rhombohedral Ba1 In1 O8 Rh3 Sr1 in R3m
functional: PBE0-1/3
compression modulus: 134 GPa

triclinic Al2 Ga2 S2 Se1 Te3 in P1
functional: PBEsol+D3
formation energy from the elements: -0.6 eV/atom

rhombohedral Ni1 Si4 Ta1 in R-3m
functional: PBEsol
compression modulus: 162 GPa

triclinic Br1 I5 Li1 Na2 Y1 in P1
functional: PBEsol
V/N: 36 Å^3/atom

trigonal S7 Se3 Sn3 Zr2 in P3m1
functional: rVV10
effective mass of electrons: 0.56 mₑ

rhombohedral C3 In4 in R-3m
functional: HSE06
calculated electronic band gap: 0.0 eV

tetragonal Ca1 Cu1 Ni1 Si2 in I-4m2
functional: PBEsol+DMFT
calculated electronic band gap: 0.0 eV

MgNiPtZn in F-43m
functional: PBEsol
formation energy from the elements: -0.4 eV/atom